First-principles data

r2SCAN gives phosphorus on the oxygen site in monoclinic Ga₂O₃ (on the O site with 4 Ga neighbours at a mean 2.01 Å, and after taking an electron on the O site with 3 Ga neighbours at a mean 1.87 Å, net spin 0 μB at charge +7 and 1 μB at charge +6) (remark: it has rearranged away from the named sites; the same atoms are lower as another defect; one charge is never the lowest (negative U); an unsure charge correction; such values missed their lab check) an E_rel (q = +7, from the q = +6 geometry) of 2.16 eV.

BEEF-vdW on rev-vdW-DF2 geometries predicts that an ordered monolayer of the carboxylic acid C12H22O2 (R-COOH → RCOO* + ½ H2, R = undec-10-enyl) on clean Ag(111) (remark: this kind of calculation missed its lab check) has a packing density with the lowest energy per molecule among 3.97, 4.63 and 5.56 of 3.97 molecules/nm².